HSE06 gives the hydrogen interstitial (H_i) in the vicinity of the SiO<sub>2</sub>–4H-SiC(1-100) interface (z = 0.9 Å into a-SiO<sub>2</sub> (z = 0 at interface 1), nearest bonded atoms 1 O at q = +1 and 1 O at q = -1) (remark: one site in one model; shallow levels aren't counted; the H stays a proton, with its electrons on the stack's own atoms) a stable charge with the Fermi level at the VBM of 4H-SiC of 1 e and a stable charge with the Fermi level at the CBM of 4H-SiC of -1 e.